## bare In0.5Ga0.5As(110), surface In atom (bonded to 2 As, and to 2 O of the adsorbate; 0.7 Å below the adsorbate-free surface's top heavy atom) beside intact adsorbed RuO4, coverage 0.69 per nm²
r²SCAN+rVV10 results
remark: the alloy is an ordered stand-in; a bond of the surface opens
d_min(In–As): 2.55 angstrom
maximum In–As bond length: 2.57 angstrom
minimum In–O bond distance to the adsorbed species: 2.14 angstrom
In-O bond length to adsorbate (max): 2.32 angstrom